In-Zn-O in the amorphous phase (In:Zn at. ratio 2:1), O atom (bonded to 2 In and 2 Zn; 2.71 Å from the defect) at an O vacancy holding two H (charge 0; as two H on metals; the missing O was bonded to 4 In; nearest metals In at 1.9 Å, In at 2.1 Å, In at 2.4 Å, In at 2.6 Å and In at 3.4 Å) / LAK on r2SCAN geometries (remark: such values missed their lab check; a learned potential made the glass; the sign means little, as η is near 1) / quadrupole coupling C_Q of ¹⁷O 2.90 MHz
isolated neutral Hf–Hg atom pair, lowest-lying electronic state obtained / scalar-relativistic r2SCAN / energy of the next electron configuration found above the lowest (1.6 Å apart) 0.63 eV / energy of the next electron configuration found above the lowest (1.8 Å apart) 0.26 eV / energy of the next electron configuration found above the lowest (2.2 Å apart) 0.16 eV / energy of the next electron configuration found above the lowest (2.4 Å apart) 0.26 eV / energy of the next electron configuration found above the lowest (2.6 Å apart) 0.19 eV / energy of the next electron configuration found above the lowest (2.8 Å apart) 0.13 eV
reaction IrO(EtCp)* → IrO* + (EtCp)* on Ir(100) / harmonic transition-state theory on r2SCAN+rVV10//rev-vdW-DF2 (remark: the same calculation in rev-vdW-DF2 missed its lab check on barriers; an adsorbate's ring lies on the surface, and has nearly left its metal) / log10 of the forward rate constant in s⁻¹ (200 °C) 9.0 / log10 of the forward rate constant in s⁻¹ (300 °C) 9.9 / log10 of the forward rate constant in s⁻¹ (400 °C) 10.5
low-cristobalite SiO₂(101) carrying 4.9 single (Q³) SiOH groups per 100 Å², reaction O-AlCl2* + H2O2 → O-AlCl(OOH)* + HCl (co-reactant's ligand exchange; following O-H* + AlCl3 → O-AlCl2* + HCl; the grafted Al is bonded to one O and one OH of the surface), simulation cell of area 1.63 nm² / r2SCAN+rVV10 / zero-point correction to the activation barrier (from the adsorbed state) -0.05 eV / zero-point correction to the transition-state energy (relative to the separated reactants) 0.01 eV / zero-point correction to the adsorption energy before reaction 0.05 eV / zero-point correction to the reaction energy (from the separated reactants to the separated products) -0.10 eV
initially bare GaN(10-10), after replacing 2 N by 3 O at 2.0 places per nm², reaction 2 N(surface) + 3 H2O(g) → 3 O(surface) + 2 NH3(g), cell area 0.99 nm² / r2SCAN+rVV10 (remark: not checked against measurements) / mean reaction energy (from zero up to this coverage) -3.26 eV / mean reaction energy (from 1.0 per nm² up to this coverage) -3.36 eV
Si₃₀B₈O₇₂ model of borosilicate glass with four B for every 15 Si, reaction B-O + H2 → B-H + H-O of one molecule with one B-O bond, at the TS of a reactive B–O bond of 1.38 Å, one chosen for a low product, attacked B bound to 3 O, leaving O bound to 2 B, angle 130° to the bond / r2SCAN+rVV10 (remark: the glass is a bond-switching model) / Bader charge of the attacked B 2.36 e / Bader charge of the leaving O -1.52 e / Bader charge of the molecule's attacking H -0.52 e / Bader charge of the transferred H 0.50 e
Pt at the Si site with added H near the SiO₂/Si(001) interface, interface structure 3, Si side of interface 1, d = 3.4 Å / HSE (remark: one site in one model) / net spin moment (charge state -1) 0.00 μB
aqueous In(OH)₂(H₂O)-PH₂ + HF reaction (In–P cleavage, InP cluster model), explicit solvation by 6 further H2O, 1 mol dm⁻³ etchant, mechanism in which the metal first coordinates the new ligand / ωB97M-V/SMD//B3LYP-D4 (remark: this method missed its lab check; the metal has fewer neighbors than in many solids, so may react far more easily than its film; the metal may hold too few waters; ωB97M-V's barriers on metals are below measured ones) / Gibbs energy barrier at 25 °C (largest rise from the reactants or any minimum reached first, even off the path) 90.4 kJ/mol / log10 of the Eyring rate per bond in s⁻¹ (25 °C, 1 mol/L of etchant) -3.0
amorphous In-Ga-Zn-O (In:Ga:Zn = 2:1:3), Zn atom (bonded to 5 O; 2.06 Å from the defect) at an O vacancy (charge +2; the missing O was bonded to 1 In and 3 Zn; nearest metals Zn at 1.9 Å, Zn at 2.1 Å, In at 2.5 Å, Zn at 2.6 Å and Zn at 3.1 Å) / HSE06 on r2SCAN geometries (remark: such values missed their lab check; a learned potential made the glass) / quadrupole coupling C_Q of ⁶⁷Zn 11.7 MHz
TaAl₃ intermetallic [I4/mmm, no. 139], D0₂₂, uniaxial tension along [111], other stresses relaxed / r²SCAN (remark: this method missed its lab check; in r2SCAN an instability sets in before the peak) / ideal tensile strength (first peak of the true stress) 23.1 GPa / ratio of the ideal strength to the Young's modulus 0.082
reaction MoO2(acac)2* → MoO2(acac)* + acac* on Mo(321) precovered with 9.0 NH per nm², 1.67 nm² cell, acac: acetylacetonate / optB88-vdW//rev-vdW-DF2 (remark: the same calculation in rev-vdW-DF2 missed its lab check on clean surfaces' barriers; the layer rearranges into a higher form than its reference, and a lower one may exist; the barrier may be far too high, as the path may not begin at the reactant's lowest pose; the surface itself rearranges; the search may have missed a lower arrangement of the layer; only an estimate, as no saddle converged) / activation barrier from the adsorbed reactant 1.12 eV
Co(0001) (clean surface), C atom (bonded to O, and to 3 Co of the surface) of intact adsorbed CO, adsorbed at an areal density of 1.19/nm² / PBEsol ΔSCF on r2SCAN+rVV10 geometries (remark: not checked against measurements) / core-level C 1s binding-energy shift (relative to C bonded to O in gaseous CO, after adding the adsorbate-free surface's work function) -5.97 eV
acac overlayer on the (111) face of platinum, 1.29 nm² cell, acac: acetylacetonate / RPBE//rev-vdW-DF2 (remark: not checked against measurements; at best metastable in rev-vdW-DF2; a forced packing, past saturation) / mean formation energy per adsorbate (7.0 per nm², against CH4(g), H2O(g) and H2(g)) 9.01 eV
sapphire (Al₂O₃), pair made of a Ga-on-Al substitution and an Y-on-Al substitution, charge +1, spin 1/2, about C1 symmetry, nucleus: O with 3 Al at 1.87 to 2.00 Å, with the most spin / HSE / principal ¹⁷O hyperfine value (smallest in size) 63.6 MHz / principal ¹⁷O hyperfine value (middle in size) 63.8 MHz / principal ¹⁷O hyperfine value (largest in size) -264 MHz / core-polarization part of the isotropic ¹⁷O hyperfine coupling 92.2 MHz
diamond cubic Si, pair made of a substitutional Au impurity and a substitutional Te impurity, charge 0, spin 1/2, about Cs symmetry, nucleus: Te with 3 Si at 2.56 to 2.57 Å and 1 Au at 2.75 Å, part of the defect, 2.75 Å from the atom with the most spin / HSE (remark: the isotropic part lacks core polarization; in a test radical the isotropic part was over 25% off the all-electron value) / principal ¹²⁵Te hyperfine value (smallest in size) 68.4 MHz / principal ¹²⁵Te hyperfine value (middle in size) 69.1 MHz / principal ¹²⁵Te hyperfine value (largest in size) 75.6 MHz
amorphous In-Ga-Zn oxide (In:Ga:Zn = 10:1:1), In atom (bonded to 5 O; 2.64 Å from the defect) at interstitial H (charge +1; as a hydroxyl; nearest metals In at 2.6 Å, Ga at 2.7 Å, In at 2.7 Å, In at 3.3 Å and In at 3.4 Å) / r²SCAN (remark: not checked against measurements; a learned potential made the glass; includes a lasting rearrangement of the glass; without the cell's charged background, about 0.2 eV higher per unit of positive charge; with the core hole its sign may differ) / initial-state In 1s binding-energy shift (relative to its element's mean in the defect-free film) 0.21 eV / initial-state In 1s binding-energy shift (relative to the same atom without the defect) 0.15 eV